Relaxed structures from a DFT study of the step O-Hf(OMe)3* + H2O → O-Hf(OH)(OMe)2* + MeOH (earlier: Hf(OMe)4 monomer binds at O-H and loses OMe as MeOH) on α-cristobalite SiO2(101) with 4.9 single silanols per nm²

They can include metastable forms, forms that only their symmetry keeps from distorting, and reference structures, such as a clean host or a free molecule. Many lattices were held, and may come from another functional. Learned potentials proposed many of the starting structures, and made any amorphous part.

A slab (3 C, 24 H, 1 Hf, 67 O and 32 Si atoms), relaxed in r2SCAN+rVV10 with the first 40 atoms held:
127
Lattice="12.8567 0 0 -2.0524 12.6918 0 0 0 23" pbc="T T F"
H 7.08 2.814 4.75
H 3.353 5.987 4.75
H -0.375 9.16 4.75
H 8.755 12.333 4.75
H 1.73 0.184 5.224
H 10.859 3.357 5.224
H 7.132 6.53 5.224
H 3.405 9.703 5.224
O 5.86 1.102 6.082
Si 6.589 2.542 6.105
O 2.133 4.275 6.082
Si 2.862 5.715 6.105
O 11.262 7.448 6.082
Si -0.866 8.888 6.105
O 7.535 10.621 6.082
Si 8.264 12.061 6.105
O 9.267 0.518 6.523
O 5.539 3.691 6.523
O 1.812 6.864 6.523
O 10.941 10.037 6.523
Si 2.254 0.295 6.593
O 0 2.816 6.648
Si 11.383 3.467 6.593
O 9.129 5.989 6.648
Si 7.656 6.64 6.593
O 5.402 9.162 6.648
Si 3.929 9.813 6.593
O 1.675 12.335 6.648
O 2.383 1.84 7.04
O 11.512 5.013 7.04
O 7.785 8.186 7.04
O 4.058 11.358 7.04
Si 5.232 0.017 7.095
Si 1.505 3.19 7.095
Si 10.634 6.363 7.095
Si 6.907 9.536 7.095
O 7.806 2.577 7.164
O 4.078 5.75 7.164
O 0.351 8.923 7.164
O 9.481 12.096 7.164
Si 9.109 1.721 7.6
O 10.408 2.678 7.616
Si 5.378 4.893 7.604
O 6.681 5.848 7.615
Si 1.648 8.062 7.598
O 2.952 9.019 7.617
Si 10.781 11.238 7.6
O -0.773 12.193 7.616
O 5.247 0.663 8.576
O 1.547 3.837 8.571
O 10.641 7.007 8.576
O 6.931 10.156 8.586
O 8.944 1.135 9.1
O 5.186 4.325 9.104
O 1.429 7.458 9.079
O 10.58 10.659 9.092
Si 4.586 0.42 10.025
O 0.105 2.166 9.976
Si 0.885 3.586 10.016
O 9.199 5.371 10.03
Si 9.996 6.782 10.037
Si 6.295 9.909 10.044
O 1.776 11.684 10.006
O 5.471 8.519 10.05
O 3.586 1.624 10.399
O -0.14 4.786 10.35
O 8.995 7.997 10.392
O 5.289 11.139 10.38
Si 9.457 1.377 10.619
Si 5.682 4.532 10.634
Si 1.944 7.657 10.599
Si -1.747 10.867 10.609
O 7.147 3.887 10.849
O 3.41 7.013 10.793
O -0.286 10.21 10.796
O 10.918 0.752 10.885
O 9.554 2.943 10.977
O 5.811 6.094 11.026
O 2.1 9.225 10.953
O -1.598 12.435 10.972
O 5.784 0.446 11.127
Si 12.474 1.114 11.115
Si 8.682 4.297 11.132
O 11.178 6.78 11.139
Si 4.928 7.442 11.146
Si 1.252 10.597 11.1
O 2.034 3.597 11.154
O 7.451 9.945 11.171
Si 5.076 12.321 11.448
Si 3.363 2.759 11.546
Si -0.368 5.908 11.501
O 8.399 0.602 11.582
O 4.641 3.752 11.596
O 0.908 6.902 11.587
Si 8.804 9.124 11.55
O 10.061 10.136 11.593
O -0.144 1.78 12.584
O 8.817 4.905 12.629
O 5.147 8.027 12.637
O 1.507 11.196 12.565
H 0.764 1.737 12.92
H 9.706 5.102 12.949
O -0.698 5.189 12.923
O 4.749 11.632 12.927
O 3.039 2.102 12.986
O 8.676 8.484 13.028
H -0.367 4.293 13.051
H 4.55 8.657 13.095
H 7.934 7.89 13.183
H 5.256 10.849 13.19
H 6.093 2.262 13.359
H 3.726 1.569 13.451
Hf 2.719 11.42 14.083
O 5.056 0.684 14.206
C 6.068 1.67 14.281
O 3.817 9.742 14.342
H 7.055 1.215 14.421
H 3.242 7.825 14.889
H 5.872 2.345 15.119
C 3.666 8.73 15.335
O 1.599 11.168 15.598
H 4.644 8.481 15.756
H 3.004 9.066 16.138
H -0.296 11.007 16.363
C 0.718 11.274 16.677
H 0.707 12.299 17.064
H 1.021 10.6 17.485

A slab (3 C, 24 H, 1 Hf, 67 O and 32 Si atoms), relaxed in rev-vdW-DF2 with the first 40 atoms held:
127
Lattice="12.8567 0 0 -2.0524 12.6918 0 0 0 23" pbc="T T F"
H 7.08 2.814 4.75
H 3.353 5.987 4.75
H -0.375 9.16 4.75
H 8.755 12.333 4.75
H 1.73 0.184 5.224
H 10.859 3.357 5.224
H 7.132 6.53 5.224
H 3.405 9.703 5.224
O 5.86 1.102 6.082
Si 6.589 2.542 6.105
O 2.133 4.275 6.082
Si 2.862 5.715 6.105
O 11.262 7.448 6.082
Si -0.866 8.888 6.105
O 7.535 10.621 6.082
Si 8.264 12.061 6.105
O 9.267 0.518 6.523
O 5.539 3.691 6.523
O 1.812 6.864 6.523
O 10.941 10.037 6.523
Si 2.254 0.295 6.593
O 0 2.816 6.648
Si 11.383 3.467 6.593
O 9.129 5.989 6.648
Si 7.656 6.64 6.593
O 5.402 9.162 6.648
Si 3.929 9.813 6.593
O 1.675 12.335 6.648
O 2.383 1.84 7.04
O 11.512 5.013 7.04
O 7.785 8.186 7.04
O 4.058 11.358 7.04
Si 5.232 0.017 7.095
Si 1.505 3.19 7.095
Si 10.634 6.363 7.095
Si 6.907 9.536 7.095
O 7.806 2.577 7.164
O 4.078 5.75 7.164
O 0.351 8.923 7.164
O 9.481 12.096 7.164
Si 9.11 1.716 7.621
O 10.417 2.679 7.647
Si 5.379 4.888 7.626
O 6.69 5.849 7.647
Si 1.649 8.058 7.621
O 2.962 9.02 7.648
Si 10.781 11.233 7.621
O -0.763 12.193 7.647
O 5.248 0.672 8.589
O 1.551 3.848 8.582
O 10.637 7.018 8.588
O 6.932 10.168 8.597
O 8.936 1.111 9.126
O 5.174 4.305 9.133
O 1.422 7.443 9.111
O 10.56 10.644 9.121
Si 4.578 0.422 10.046
O 0.114 2.149 9.996
Si 0.88 3.59 10.034
O 1.783 11.664 10.028
O 9.203 5.362 10.063
Si 9.988 6.792 10.061
O 5.478 8.503 10.073
Si 6.286 9.916 10.062
O 3.549 1.621 10.416
O -0.173 4.786 10.362
O 8.964 8.006 10.416
O 5.249 11.14 10.393
Si 1.959 7.629 10.641
Si -1.736 10.84 10.643
Si 9.476 1.35 10.651
Si 5.699 4.501 10.669
O 3.428 6.96 10.826
O -0.275 10.146 10.803
O 10.938 0.692 10.911
O 7.166 3.827 10.87
O 9.61 2.925 11.009
O 2.145 9.204 11.01
O -1.544 12.414 11.014
O 5.86 6.072 11.069
Si 1.261 10.572 11.135
O 5.773 0.476 11.17
Si 12.498 1.092 11.154
O 2.028 3.63 11.19
Si 8.702 4.271 11.174
O 11.177 6.819 11.176
Si 4.951 7.418 11.187
O 7.438 9.985 11.211
Si -0.385 5.903 11.539
Si 5.062 12.322 11.486
O 8.409 0.589 11.636
Si 3.347 2.755 11.587
O 0.92 6.878 11.649
Si 8.784 9.129 11.598
O 4.655 3.729 11.656
O 10.07 10.124 11.656
O -0.132 1.771 12.634
O 1.48 11.187 12.613
O 8.819 4.865 12.691
O 5.172 8.01 12.69
H 0.788 1.725 12.974
O 2.995 2.088 13.033
H 9.717 5.066 13.017
O -0.751 5.166 12.96
O 4.727 11.627 12.977
H -0.418 4.257 13.083
O 8.624 8.483 13.085
H 7.818 7.958 13.241
H 4.557 8.639 13.151
H 5.258 10.851 13.25
H 3.691 1.557 13.513
H 6.084 2.309 13.571
Hf 2.684 11.399 14.149
O 5.009 0.675 14.286
O 3.804 9.724 14.416
C 6.029 1.653 14.458
H 7.016 1.179 14.598
H 3.214 7.809 15.005
H 5.807 2.277 15.341
C 3.667 8.722 15.43
O 1.546 11.137 15.661
H 4.663 8.462 15.83
H 3.029 9.079 16.255
H -0.383 11.014 16.382
C 0.633 11.289 16.716
H 0.619 12.336 17.068
H 0.912 10.637 17.562

A slab (3 C, 24 H, 1 Hf, 67 O and 32 Si atoms), relaxed in PBEsol with the first 40 atoms held:
127
Lattice="12.8567 0 0 -2.0524 12.6918 0 0 0 23" pbc="T T F"
H 7.08 2.814 4.75
H 3.353 5.987 4.75
H -0.375 9.16 4.75
H 8.755 12.333 4.75
H 1.73 0.184 5.224
H 10.859 3.357 5.224
H 7.132 6.53 5.224
H 3.405 9.703 5.224
O 5.86 1.102 6.082
Si 6.589 2.542 6.105
O 2.133 4.275 6.082
Si 2.862 5.715 6.105
O 11.262 7.448 6.082
Si -0.866 8.888 6.105
O 7.535 10.621 6.082
Si 8.264 12.061 6.105
O 9.267 0.518 6.523
O 5.539 3.691 6.523
O 1.812 6.864 6.523
O 10.941 10.037 6.523
Si 2.254 0.295 6.593
O 0 2.816 6.648
Si 11.383 3.467 6.593
O 9.129 5.989 6.648
Si 7.656 6.64 6.593
O 5.402 9.162 6.648
Si 3.929 9.813 6.593
O 1.675 12.335 6.648
O 2.383 1.84 7.04
O 11.512 5.013 7.04
O 7.785 8.186 7.04
O 4.058 11.358 7.04
Si 5.232 0.017 7.095
Si 1.505 3.19 7.095
Si 10.634 6.363 7.095
Si 6.907 9.536 7.095
O 7.806 2.577 7.164
O 4.078 5.75 7.164
O 0.351 8.923 7.164
O 9.481 12.096 7.164
Si 9.112 1.719 7.615
O 10.415 2.68 7.636
Si 5.381 4.891 7.622
O 6.688 5.85 7.634
Si 1.65 8.06 7.614
O 2.959 9.02 7.638
Si 10.784 11.237 7.615
O -0.764 12.194 7.636
O 5.241 0.657 8.588
O 1.558 3.843 8.578
O 10.64 7.007 8.587
O 6.912 10.146 8.605
O 8.957 1.129 9.126
O 5.198 4.333 9.139
O 1.42 7.458 9.105
O 10.579 10.672 9.123
O 0.114 2.155 9.982
Si 0.888 3.585 10.026
Si 4.59 0.425 10.053
O 9.174 5.383 10.055
Si 9.991 6.789 10.057
O 5.453 8.524 10.119
Si 6.29 9.913 10.082
O 1.793 11.674 10.069
O -0.16 4.782 10.346
O 3.568 1.627 10.414
O 8.994 8.019 10.412
O 5.281 11.15 10.432
Si 1.936 7.638 10.638
Si -1.743 10.878 10.649
Si 9.473 1.388 10.652
Si 5.685 4.535 10.685
O 3.403 6.981 10.83
O -0.284 10.198 10.839
O 7.152 3.885 10.928
O 10.934 0.755 10.952
O 9.581 2.96 11
O 2.107 9.206 11.019
O -1.57 12.445 11.034
O 5.818 6.098 11.103
O 5.795 0.495 11.154
Si 12.497 1.133 11.166
O 2.031 3.621 11.179
Si 8.694 4.311 11.187
O 11.173 6.791 11.172
Si 4.912 7.442 11.222
O 7.454 9.967 11.212
Si 1.257 10.584 11.164
Si -0.386 5.883 11.526
Si 5.077 12.348 11.495
O 8.415 0.621 11.636
Si 3.35 2.755 11.58
O 0.901 6.874 11.637
Si 8.807 9.133 11.593
O 10.066 10.154 11.65
O 4.641 3.744 11.651
O -0.091 1.836 12.624
O 1.502 11.169 12.648
O 8.88 4.909 12.691
O 5.107 8.004 12.731
H 0.847 1.809 12.924
O -0.747 5.129 12.935
O 2.99 2.091 13.019
H -0.439 4.204 13.015
H 9.805 5.075 12.969
O 4.72 11.711 13
O 8.68 8.491 13.079
H 7.942 7.873 13.221
H 4.554 8.701 13.178
H 5.182 10.901 13.316
H 3.678 1.537 13.504
H 5.702 2.602 13.955
Hf 2.716 11.429 14.15
O 4.919 0.711 14.287
H 6.905 1.349 14.379
O 3.939 9.821 14.412
C 5.878 1.708 14.581
H 3.921 7.879 15.158
C 3.971 8.923 15.516
H 5.811 2.009 15.643
O 1.646 11.093 15.685
H 4.913 9.046 16.082
H 3.119 9.103 16.196
H -0.215 10.714 16.481
C 0.779 11.097 16.776
H 0.655 12.122 17.174
H 1.17 10.455 17.588

A slab (2 C, 22 H, 1 Hf, 67 O and 32 Si atoms), relaxed in r2SCAN+rVV10 with the first 40 atoms held:
124
Lattice="12.8567 0 0 -2.0524 12.6918 0 0 0 23" pbc="T T F"
H 7.08 2.814 4.75
H 3.353 5.987 4.75
H -0.375 9.16 4.75
H 8.755 12.333 4.75
H 1.73 0.184 5.224
H 10.859 3.357 5.224
H 7.132 6.53 5.224
H 3.405 9.703 5.224
O 5.86 1.102 6.082
Si 6.589 2.542 6.105
O 2.133 4.275 6.082
Si 2.862 5.715 6.105
O 11.262 7.448 6.082
Si -0.866 8.888 6.105
O 7.535 10.621 6.082
Si 8.264 12.061 6.105
O 9.267 0.518 6.523
O 5.539 3.691 6.523
O 1.812 6.864 6.523
O 10.941 10.037 6.523
Si 2.254 0.295 6.593
O 0 2.816 6.648
Si 11.383 3.467 6.593
O 9.129 5.989 6.648
Si 7.656 6.64 6.593
O 5.402 9.162 6.648
Si 3.929 9.813 6.593
O 1.675 12.335 6.648
O 2.383 1.84 7.04
O 11.512 5.013 7.04
O 7.785 8.186 7.04
O 4.058 11.358 7.04
Si 5.232 0.017 7.095
Si 1.505 3.19 7.095
Si 10.634 6.363 7.095
Si 6.907 9.536 7.095
O 7.806 2.577 7.164
O 4.078 5.75 7.164
O 0.351 8.923 7.164
O 9.481 12.096 7.164
Si 9.108 1.721 7.599
O 10.409 2.677 7.616
Si 5.378 4.893 7.603
O 6.681 5.848 7.616
Si 1.649 8.063 7.599
O 2.952 9.02 7.617
Si 10.78 11.238 7.6
O -0.773 12.193 7.616
O 5.248 0.667 8.574
O 1.546 3.837 8.571
O 10.637 7.006 8.577
O 6.927 10.157 8.585
O 8.942 1.134 9.099
O 5.184 4.318 9.1
O 1.439 7.457 9.081
O 10.577 10.661 9.093
Si 4.582 0.423 10.021
O 0.1 2.169 9.976
Si 0.881 3.589 10.015
O 9.194 5.377 10.037
Si 9.993 6.787 10.039
Si 6.292 9.914 10.043
O 1.772 11.688 9.994
O 5.472 8.523 10.058
O -0.143 4.791 10.348
O 3.579 1.626 10.396
O 8.993 8.005 10.393
O 5.284 11.145 10.377
Si 9.454 1.379 10.617
Si 5.682 4.528 10.629
Si 1.948 7.662 10.604
Si -1.751 10.87 10.61
O 7.146 3.88 10.845
O 3.413 7.023 10.815
O -0.289 10.215 10.795
O 10.913 0.751 10.885
O 9.556 2.945 10.971
O 5.814 6.09 11.012
O 2.097 9.232 10.951
O -1.601 12.438 10.973
O 5.776 0.448 11.128
Si 12.469 1.117 11.115
Si 8.678 4.296 11.133
O 11.177 6.786 11.14
Si 1.249 10.603 11.091
O 2.03 3.601 11.153
Si 4.938 7.441 11.155
O 7.45 9.959 11.168
Si 5.071 12.326 11.444
Si 3.359 2.761 11.543
Si -0.37 5.912 11.499
O 8.393 0.608 11.581
O 4.639 3.752 11.593
O 0.906 6.907 11.587
Si 8.798 9.131 11.551
O 10.061 10.137 11.597
O -0.151 1.784 12.584
O 8.807 4.892 12.635
O 5.186 8.016 12.644
O 1.506 11.214 12.552
H 0.758 1.744 12.919
O -0.697 5.192 12.921
O 4.747 11.636 12.926
O 3.032 2.105 12.983
H -0.373 4.292 13.044
H 9.692 5.111 12.953
O 8.652 8.493 13.028
H 4.579 8.604 13.145
H 7.863 7.966 13.193
H 5.266 10.858 13.18
H 6.065 2.273 13.381
H 3.717 1.575 13.453
Hf 2.711 11.421 14.074
O 5.045 0.679 14.219
C 6.056 1.667 14.294
O 3.829 9.733 14.299
H 7.046 1.212 14.412
H 3.567 9.126 14.997
H 5.87 2.328 15.146
O 1.581 11.119 15.571
H -0.36 10.884 16.191
C 0.633 11.105 16.597
H 0.599 12.078 17.1
H 0.885 10.338 17.338

A slab (2 C, 22 H, 1 Hf, 67 O and 32 Si atoms), relaxed in rev-vdW-DF2 with the first 40 atoms held:
124
Lattice="12.8567 0 0 -2.0524 12.6918 0 0 0 23" pbc="T T F"
H 7.08 2.814 4.75
H 3.353 5.987 4.75
H -0.375 9.16 4.75
H 8.755 12.333 4.75
H 1.73 0.184 5.224
H 10.859 3.357 5.224
H 7.132 6.53 5.224
H 3.405 9.703 5.224
O 5.86 1.102 6.082
Si 6.589 2.542 6.105
O 2.133 4.275 6.082
Si 2.862 5.715 6.105
O 11.262 7.448 6.082
Si -0.866 8.888 6.105
O 7.535 10.621 6.082
Si 8.264 12.061 6.105
O 9.267 0.518 6.523
O 5.539 3.691 6.523
O 1.812 6.864 6.523
O 10.941 10.037 6.523
Si 2.254 0.295 6.593
O 0 2.816 6.648
Si 11.383 3.467 6.593
O 9.129 5.989 6.648
Si 7.656 6.64 6.593
O 5.402 9.162 6.648
Si 3.929 9.813 6.593
O 1.675 12.335 6.648
O 2.383 1.84 7.04
O 11.512 5.013 7.04
O 7.785 8.186 7.04
O 4.058 11.358 7.04
Si 5.232 0.017 7.095
Si 1.505 3.19 7.095
Si 10.634 6.363 7.095
Si 6.907 9.536 7.095
O 7.806 2.577 7.164
O 4.078 5.75 7.164
O 0.351 8.923 7.164
O 9.481 12.096 7.164
Si 9.11 1.716 7.62
O 10.418 2.679 7.648
Si 5.379 4.888 7.625
O 6.69 5.849 7.647
Si 1.65 8.058 7.622
O 2.961 9.021 7.649
Si 10.781 11.233 7.622
O -0.763 12.193 7.647
O 5.249 0.677 8.587
O 1.549 3.849 8.581
O 10.636 7.018 8.588
O 6.93 10.168 8.597
O 8.934 1.113 9.126
O 5.172 4.299 9.129
O 1.43 7.441 9.112
O 10.558 10.647 9.122
Si 4.573 0.427 10.041
O 0.107 2.154 9.997
Si 0.875 3.595 10.033
O 1.776 11.671 10.013
O 9.195 5.367 10.062
Si 9.983 6.796 10.06
O 5.474 8.508 10.08
Si 6.282 9.92 10.062
O 3.544 1.626 10.412
O -0.176 4.793 10.359
O 8.961 8.013 10.412
O 5.248 11.148 10.387
Si 9.473 1.356 10.65
Si 1.96 7.636 10.644
Si -1.741 10.845 10.645
Si 5.697 4.5 10.664
O 3.428 6.968 10.848
O -0.279 10.153 10.807
O 10.932 0.694 10.913
O 7.163 3.822 10.866
O 9.611 2.931 11.006
O 2.142 9.214 11.002
O -1.549 12.419 11.017
O 5.862 6.072 11.053
Si 1.259 10.58 11.124
O 5.765 0.477 11.17
Si 12.491 1.097 11.155
O 2.023 3.635 11.189
Si 8.696 4.274 11.172
O 11.17 6.821 11.178
Si 4.957 7.419 11.196
O 7.436 9.995 11.209
Si -0.388 5.908 11.537
Si 5.058 12.328 11.481
O 8.402 0.6 11.635
Si 3.343 2.76 11.584
O 0.913 6.888 11.647
Si 8.779 9.134 11.596
O 4.652 3.733 11.653
O 10.067 10.125 11.658
O -0.139 1.778 12.634
O 1.489 11.206 12.597
O 8.806 4.866 12.69
O 5.206 7.998 12.698
H 0.781 1.734 12.975
O 2.99 2.094 13.029
H 9.702 5.077 13.018
O -0.747 5.169 12.959
O 4.728 11.63 12.972
H -0.418 4.259 13.077
O 8.61 8.483 13.08
H 7.779 8.001 13.243
H 4.585 8.586 13.204
H 5.269 10.858 13.236
H 3.685 1.563 13.511
H 6.073 2.302 13.528
Hf 2.685 11.407 14.136
O 5.011 0.678 14.286
C 6.033 1.659 14.426
O 3.82 9.716 14.365
H 7.022 1.189 14.558
H 3.576 9.11 15.084
H 5.824 2.297 15.302
O 1.539 11.101 15.631
H -0.416 10.883 16.251
C 0.584 11.109 16.659
H 0.552 12.099 17.148
H 0.833 10.349 17.42

A slab (2 C, 22 H, 1 Hf, 67 O and 32 Si atoms), relaxed in PBEsol with the first 40 atoms held:
124
Lattice="12.8567 0 0 -2.0524 12.6918 0 0 0 23" pbc="T T F"
H 7.08 2.814 4.75
H 3.353 5.987 4.75
H -0.375 9.16 4.75
H 8.755 12.333 4.75
H 1.73 0.184 5.224
H 10.859 3.357 5.224
H 7.132 6.53 5.224
H 3.405 9.703 5.224
O 5.86 1.102 6.082
Si 6.589 2.542 6.105
O 2.133 4.275 6.082
Si 2.862 5.715 6.105
O 11.262 7.448 6.082
Si -0.866 8.888 6.105
O 7.535 10.621 6.082
Si 8.264 12.061 6.105
O 9.267 0.518 6.523
O 5.539 3.691 6.523
O 1.812 6.864 6.523
O 10.941 10.037 6.523
Si 2.254 0.295 6.593
O 0 2.816 6.648
Si 11.383 3.467 6.593
O 9.129 5.989 6.648
Si 7.656 6.64 6.593
O 5.402 9.162 6.648
Si 3.929 9.813 6.593
O 1.675 12.335 6.648
O 2.383 1.84 7.04
O 11.512 5.013 7.04
O 7.785 8.186 7.04
O 4.058 11.358 7.04
Si 5.232 0.017 7.095
Si 1.505 3.19 7.095
Si 10.634 6.363 7.095
Si 6.907 9.536 7.095
O 7.806 2.577 7.164
O 4.078 5.75 7.164
O 0.351 8.923 7.164
O 9.481 12.096 7.164
Si 9.113 1.719 7.614
O 10.415 2.681 7.636
Si 5.38 4.891 7.621
O 6.687 5.85 7.634
Si 1.651 8.06 7.616
O 2.958 9.022 7.637
Si 10.783 11.237 7.616
O -0.764 12.193 7.636
O 5.244 0.659 8.589
O 1.554 3.843 8.578
O 10.635 7.008 8.587
O 6.907 10.154 8.6
O 8.96 1.126 9.124
O 5.195 4.323 9.133
O 1.442 7.459 9.111
O 10.572 10.674 9.124
Si 4.581 0.434 10.049
O 0.106 2.165 9.992
Si 0.884 3.595 10.028
O 9.164 5.399 10.066
Si 9.986 6.802 10.06
O 5.45 8.535 10.119
Si 6.282 9.926 10.076
O 1.775 11.688 10.061
O -0.159 4.796 10.345
O 3.566 1.642 10.405
O 8.993 8.037 10.41
O 5.272 11.165 10.423
Si 9.474 1.395 10.649
Si 1.944 7.653 10.648
Si 5.687 4.533 10.676
Si -1.752 10.881 10.65
O -0.294 10.2 10.838
O 7.151 3.877 10.921
O 3.411 7.005 10.878
O 10.93 0.759 10.962
O 9.587 2.969 10.983
O 2.103 9.225 11.016
O -1.576 12.449 11.032
O 5.827 6.098 11.072
O 5.779 0.496 11.161
Si 12.494 1.138 11.172
O 2.029 3.633 11.179
Si 8.69 4.312 11.187
O 11.171 6.804 11.172
Si 4.935 7.447 11.231
O 7.448 9.994 11.201
Si 1.244 10.597 11.157
Si -0.386 5.898 11.525
Si 5.072 12.361 11.489
O 8.405 0.639 11.63
Si 3.348 2.766 11.576
O 4.64 3.753 11.649
O 0.899 6.892 11.638
Si 8.791 9.148 11.591
O 10.061 10.157 11.657
O -0.088 1.834 12.632
O 1.485 11.192 12.64
O 8.869 4.888 12.699
O 5.193 8 12.734
H 0.851 1.808 12.926
O -0.745 5.146 12.936
O 2.987 2.096 13.012
H -0.437 4.222 13.019
H 9.787 5.081 12.978
O 4.732 11.717 12.998
O 8.623 8.505 13.074
H 7.788 8.025 13.229
H 4.618 8.657 13.225
H 5.225 10.917 13.287
H 3.672 1.538 13.494
H 5.715 2.582 13.902
Hf 2.72 11.427 14.124
O 4.921 0.703 14.283
O 3.926 9.779 14.312
H 6.903 1.345 14.41
C 5.871 1.712 14.566
H 3.733 9.189 15.06
H 5.772 2.052 15.614
O 1.69 11.039 15.673
H -0.159 10.629 16.48
C 0.845 10.981 16.78
H 0.74 11.98 17.246
H 1.244 10.283 17.541
